Crystal & Space group & Case & Functional & Remark & Result \\
\hline
(11$\bar{2}$0)-oriented AuAg surface & R$\bar{3}$m & 8.8-Å-thick slab & GGA-PBE & - & average DOS within approximately ±0.2 eV of the Fermi level 0.325 states/eV per atom \\
AgAlTe$_2$ & R$\bar{3}$m & - & PBE+D4 & - & average DOS within approximately ±0.2 eV of the Fermi level 0.355 states/eV per atom; mean carrier speed at the Fermi energy 5.112 10⁵ m/s \\
Th2Ga & I4/mcm & - & r²SCAN & - & average DOS within approximately ±0.2 eV of the Fermi level 0.888 states/eV per atom \\
ZrN & - & (10-10) film, about 8 Å thick, with P for the outermost N & LDA & - & average DOS within approximately ±0.2 eV of the Fermi level 0.456 states/eV per atom \\
(010)-oriented NbWSi$_4$ surface & Cmmm & 16.1-Å-thick slab & GGA-PBE & - & average DOS within approximately ±0.2 eV of the Fermi level 0.370 states/eV per atom \\
PtGe2 & - & (010) film, about 12 Å thick, with Pb for the outermost Ge & GGA-PBE & - & average DOS within approximately ±0.2 eV of the Fermi level 0.537 states/eV per atom \\
(11$\bar{2}$0)-oriented AlB2-type YB$_2$ surface & P6/mmm & 11.5-Å-thick slab & LDA+SOC & - & average DOS within approximately ±0.2 eV of the Fermi level 0.386 states/eV per atom \\
(100)-oriented TiNbSi$_4$ surface & Pmma & 3.6-Å-thick slab & GGA-PBEsol & - & average DOS within approximately ±0.2 eV of the Fermi level 0.712 states/eV per atom \\
NiCu & Pm$\bar{3}$m & - & optB88-vdW & doubtful & average DOS within approximately ±0.2 eV of the Fermi level 1.250 states/eV per atom; spin polarisation in the vicinity of the Fermi level -42.33 % \\
(001)-oriented WMo$_2$ surface & Cmcm & 4.4-Å-thick slab & r²SCAN & - & average DOS within approximately ±0.2 eV of the Fermi level 0.900 states/eV per atom \\
Co & - & (111) film, about 8 Å thick & LDA & - & average DOS within approximately ±0.2 eV of the Fermi level 0.860 states/eV per atom; spin polarisation in the vicinity of the Fermi level -62.60 %; highest spin moment of any atom 1.729 μ_B \\
PtSb2 & P-3m1 & (10-10) surface, 3.5 Å film & GGA-PBE & - & average DOS within approximately ±0.2 eV of the Fermi level 1.015 states/eV per atom \\